LDA run on NbMo2TaS8 (space group P-6m2, hexagonal), at 1 gigapascals finished: cell volume per atom = 17.4 Å^3/atom
PBEsol run on Ti2InC (space group P63/mmc, hexagonal), at 6 gigapascals finished: theoretical electronic band gap = 0.00 eV [experiment: Ti2InC (P63/mmc) at ambient pressure: band gap 0 eV (a metal, no gap)]